HSE06 predicts that neutral V_O (site 1 of 3) in Mn3 O14 P2 Pb3 Te1 (space group P321) (pure-element reservoirs, 46-atom supercell) (remark: not the ground state) has a ΔEf of 4.4 eV.

r2SCAN gives neutral Al_P (next to 4 Al) in Al3 As2 Ga1 P2 (space group P3m1) (pure-element reservoirs, 32-atom supercell) (remark: doubtful) a ΔEf of 4.3 eV.

PBEsol gives neutral Al_Sc in Al1 Ca1 Pt2 Sc1 (space group I-4m2) (pure-element reservoirs, 25-atom supercell) a ΔEf of 0.1 eV.

LDA gives neutral V_Cu in a sheet of Cl6 Cu2 Sn1 (pure-element reservoirs, 36-atom supercell) (remark: doubtful: it includes the strain energy of another functional's geometry) a ΔEf of 0.0 eV.

r2SCAN gives neutral V_Co (next to 1 Co, 2 Fe, 7 Ni and 2 Pd) in Co3 Fe3 Ni9 Pd1 (space group Pm) (pure-element reservoirs, 32-atom supercell) a ΔEf of 1.3 eV.

HSE06 gives a neutral Ti vacancy (12-fold site) in TiW (space group R3) (32-atom cell, W-rich) (remark: doubtful: it includes the strain energy of another functional's geometry) a ΔEf of 3.3 eV.

r2SCAN gives neutral V_Hg (site 2 of 2) in Cd3 Hg2 Te6 Zn1 (space group Pm) (pure-element reservoirs, 24-atom supercell) a ΔEf of 1.9 eV.

HSE06 gives neutral V_Sn (next to 4 Mg and 8 Sn) in Mg1 Sn2 (space group R32) (24-atom cell, Sn-rich growth conditions) (remark: doubtful: it includes the strain energy of another functional's geometry) a ΔEf of 0.2 eV.

HSE06 predicts that neutral V_Se (site 2 of 4) in Mo2 Nb1 Se8 W1 (space group Imm2) (pure-element reservoirs, 24-atom supercell) (remark: doubtful: it includes the strain energy of another functional's geometry) has a ΔEf of 3.4 eV.

r2SCAN+SOC predicts that neutral V_Ti (next to 8 Ti) in Au1 Nb2 Ti5 (space group I4/mmm) (pure-element reservoirs, 32-atom supercell) (remark: doubtful: it includes the strain energy of another functional's geometry) has a ΔEf of 1.3 eV.

r2SCAN predicts that neutral In_Ag (site 2 of 2) in Ag2 In1 Sr5 (space group Fmmm) (pure-element reservoirs, 32-atom supercell) (remark: doubtful: a label or description may not fit the structure that was computed) has a ΔEf of -0.4 eV.

r2SCAN+SOC gives neutral V_Mo (site 1 of 2) in Mo3 N5 Nb2 (space group P-6m2) (pure-element reservoirs, 40-atom supercell) (remark: doubtful: it includes the strain energy of another functional's geometry) a ΔEf of -0.2 eV.

r2SCAN gives neutral Vac_Ta (site 1 of 2) in C6 Hf1 Ta2 V3 (space group P4mm) (pure-element reservoirs, 48-atom supercell) a ΔEf of 4.6 eV.

MACE-MPA-0 (machine-learned potential) predicts that neutral V_Rb in H4 Pt1 Rb2 (space group P42/mnm) (pure-element reservoirs, 56-atom supercell) has a ΔEf of 1.8 eV.

r2SCAN predicts that a neutral vanadium-on-Ca antisite in Ca2 O3 V1 (space group Immm) (pure-element reservoirs, 36-atom supercell) has a ΔEf of 2.2 eV.

rVV10 gives neutral N_i in As (space group P-3m1) (pure-element reservoirs, 36-atom supercell) a ΔEf of 1.9 eV.

r2SCAN+rVV10+SOC gives neutral V_Sc in Pd2 Sc1 Ti1 (space group P4/mmm) (pure-element reservoirs, 32-atom supercell) (remark: doubtful: it includes the strain energy of another functional's geometry) a ΔEf of 1.7 eV.

HSE06 gives neutral V_O (site 3 of 4) in Ba1 Bi1 La1 Ni1 O6 (space group Cm) (pure-element reservoirs, 30-atom supercell) (remark: doubtful: it includes the strain energy of another functional's geometry) a ΔEf of -2.7 eV.

r2SCAN predicts that a neutral Zn vacancy in SrCa2Zn2Ga2 (space group R-3m) (28-atom cell, from the pure elements) has a ΔEf of 1.2 eV.

optPBE-vdW predicts that neutral Au_La in Ag1 Au3 La2 Sn4 (space group P-4m2) (pure-element reservoirs, 30-atom supercell) (remark: doubtful: it includes the strain energy of another functional's geometry) has a ΔEf of 3.4 eV.

MACE-MPA-0 (machine-learned potential) gives neutral C_i in C1 S5 Y5 (space group P-1) (pure-element reservoirs, 33-atom supercell) a ΔEf of -0.2 eV.

PBEsol predicts that neutral V_Al (13-fold site) in Al16 Ru7 Ti6 (space group Fm-3m) (pure-element reservoirs, 29-atom supercell) has a ΔEf of 2.7 eV.

PBEsol gives neutral V_Hf (next to 2 C and 3 N) in C4 Hf8 N3 (space group C2/m) (pure-element reservoirs, 30-atom supercell) a ΔEf of 4.9 eV.

optB88-vdW predicts that neutral V_Sr (12-fold site) in Ga2 Rh1 Sr6 (space group P31m) (pure-element reservoirs, 27-atom supercell) (remark: doubtful: it includes the strain energy of another functional's geometry) has a ΔEf of 1.3 eV.